crystal  space group  theory  E_form [eV/atom]
Mg2CdHgZnTe5  Cm  r2SCAN  -0.68
NaInSTe  Cc  PBEsol  -0.70